First-principles data

compound; case; theory; remark; log10(k_max / s⁻¹) at 300 °C in 100 Pa N2, with k_max an upper bound on the rate constant
gas-phase reaction Al(N(CH3)2)2(iPr-amd) → Al(N(CH3)2)2 + iPr-amd; iPr-amd: N,N'-diisopropylacetamidinate; a collision-limit estimate on ωB97M-V//PBE0-D3(BJ) with Lindemann falloff; not checked against measurements; -25.7
gas-phase reaction CH3F → CH2F + H; -; a collision-limit estimate on CCSD(T)//PBE0-D3(BJ) with Lindemann falloff; not checked against measurements; -25.1
gas-phase reaction cyclo[C(CH2CH3)(SiI3)CHCHCHCH] → cyclo[C(CH2CH3)(SiI2)CHCHCHCH] + I; -; a collision-limit estimate on ωB97M-V//PBE0-D3(BJ) with Lindemann falloff; not checked against measurements; -8.6
gas-phase reaction AlBr2Cl → AlBrCl + Br; -; a collision-limit estimate on ωB97M(2)//PBE0-D3(BJ) with Lindemann falloff; not checked against measurements; -23.6
gas-phase reaction CH3CHNC(CH3)NC(CH2)CH3 → CH3CHNCNC(CH2)CH3 + CH3; -; a collision-limit estimate on ωB97M-V//PBE0-D3(BJ) with Lindemann falloff; not checked against measurements; -12.0
gas-phase reaction Al(hfac)(CH3)2 → Al(CH3)2 + hfac; hfac: hexafluoroacetylacetonate; a collision-limit estimate on PBE0-D3(BJ) with Lindemann falloff; not checked against measurements; -30.6
gas-phase reaction Al(hfac)I2 → AlI2 + hfac; hfac: hexafluoroacetylacetonate; a collision-limit estimate on PBE0-D3(BJ) with Lindemann falloff; not checked against measurements; -26.9
gas-phase reaction SiF4 → SiF3 + F; -; a collision-limit estimate on r2SCAN-D4//PBE0-D3(BJ) with Lindemann falloff; not checked against measurements; -43.1
gas-phase reaction Al(acac)Cl2 → AlCl2 + acac; acac: acetylacetonate; a collision-limit estimate on ωB97M(2)//PBE0-D3(BJ) with Lindemann falloff; not checked against measurements; -32.3
the gas-phase reaction TaF5 → TaF4 + F; -; a collision-limit estimate on PBE0-D3(BJ) with Lindemann falloff; not checked against measurements; -33.7
gas-phase reaction Pt(CH2CHCH2)2 → Pt(CH2CHCH2) + CH2CHCH2; -; a collision-limit estimate on PBE0-D3(BJ) with Lindemann falloff; not checked against measurements; -14.3
gas-phase reaction SiCl3N(C(CH3)(NCH(CH3)2))(CH(CH3)2) → SiCl3N(C(CH3)(NCH(CH3)2))(CHCH3) + CH3; -; a collision-limit estimate on CCSD(T)//PBE0-D3(BJ) with Lindemann falloff; not checked against measurements; -9.7
gas-phase reaction CH3N(CH3)CHO → CH3N(CH2)CHO + H; -; a collision-limit estimate on ωB97M-V//PBE0-D3(BJ) with Lindemann falloff; not checked against measurements; -18.6
gas-phase reaction CH3CHNH → CH3CHN + H; -; a collision-limit estimate on ωB97M-V//PBE0-D3(BJ) with Lindemann falloff; not checked against measurements; -17.4
gas-phase reaction Ru(MeCp)2 → Ru(MeCp) + MeCp; -; a collision-limit estimate on ωB97M-V//PBE0-D3(BJ) with Lindemann falloff; "not checked against measurements; unsure, as CCSD(T) disagrees"; -30.0
gas-phase reaction cod → cyclo[CCH2CH2CHCHCH2CH2CH] + H; cod: 1,5-cyclooctadiene; a collision-limit estimate on r2SCAN-D4//PBE0-D3(BJ) with Lindemann falloff; not checked against measurements; -19.9
gas-phase reaction MoCp2Cl2 → MoCpCl2 + Cp; -; a collision-limit estimate on CCSD(T)//PBE0-D3(BJ) with Lindemann falloff; "not checked against measurements; the products need a change of spin"; -3.8
gas-phase reaction Al(CH3)2Br → Al(CH3)2 + Br; -; a collision-limit estimate on ωB97M-V//PBE0-D3(BJ) with Lindemann falloff; not checked against measurements; -24.2
the gas-phase reaction CH3C(CH2)NC(CH3)NCCH2 → CH3C(CH2)NCCH3 + CH2CN; -; a collision-limit estimate on PBE0-D3(BJ) with Lindemann falloff; not checked against measurements; -2.3
gas-phase reaction CH3NCH2 → CH2NCH2 + H; -; a collision-limit estimate on ωB97M-V//PBE0-D3(BJ) with Lindemann falloff; not checked against measurements; -17.0
gas-phase reaction SiH3CH2CHCH2 → CH2CHCH2 + SiH3; -; a collision-limit estimate on CCSD(T)//PBE0-D3(BJ) with Lindemann falloff; "not checked against measurements; the program warned about an electronic state"; -9.4
the gas-phase reaction Co(Me-amd)2 → Co(CH3NC(CH3)N)(Me-amd) + CH3; Me-amd: N,N'-dimethylacetamidinate; a collision-limit estimate on ωB97M-V//PBE0-D3(BJ) with Lindemann falloff; "not checked against measurements; a ground state's spin is unsure"; -12.6
gas-phase reaction Pt(CH3)2(cod) → Pt(CH3)2 + cod; cod: 1,5-cyclooctadiene; a collision-limit estimate on CCSD(T)//PBE0-D3(BJ) with Lindemann falloff; not checked against measurements; -0.9
gas-phase reaction Si(CH3)3(N(C(CH3)(NCH3))(CH3)) → Si(CH3)3(N(C(CH3)(N))(CH3)) + CH3; -; a collision-limit estimate on ωB97M(2)//PBE0-D3(BJ) with Lindemann falloff; not checked against measurements; -10.9
the gas-phase reaction SiI4 → SiI3 + I; -; a collision-limit estimate on ωB97M-V//PBE0-D3(BJ) with Lindemann falloff; not checked against measurements; -8.5
gas-phase reaction iPr-dad → CH3CH(CH3)NCHCHN + CH3CHCH3; iPr-dad: 1,4-diisopropyl-1,4-diazabutadiene; a collision-limit estimate on r2SCAN-D4//PBE0-D3(BJ) with Lindemann falloff; not checked against measurements; -4.8
gas-phase reaction RuI3 → RuI2 + I; -; a collision-limit estimate on PBE0-D3(BJ) with Lindemann falloff; "not checked against measurements; spin-orbit coupling is treated only roughly"; -2.7
gas-phase reaction SiH3OCH(CH3)2 → SiH3OCHCH3 + CH3; -; a collision-limit estimate on r2SCAN-D4//PBE0-D3(BJ) with Lindemann falloff; not checked against measurements; -10.4
gas-phase reaction MoOBr3 → MoBr3 + O; -; a collision-limit estimate on r2SCAN-D4//PBE0-D3(BJ) with Lindemann falloff; not checked against measurements; -39.5
gas-phase reaction NbCl4 → NbCl3 + Cl; -; a collision-limit estimate on CCSD(T)//PBE0-D3(BJ) with Lindemann falloff; not checked against measurements; -19.1
the gas-phase reaction HI → H + I; -; a collision-limit estimate on ωB97M(2)//PBE0-D3(BJ) with Lindemann falloff; not checked against measurements; -19.4
gas-phase reaction Al(N(CH3)2)2(dmap) → Al(N(CH3)2)2 + dmap; dmap: 1-dimethylamino-2-propoxide; a collision-limit estimate on ωB97M-V//PBE0-D3(BJ) with Lindemann falloff; not checked against measurements; -31.3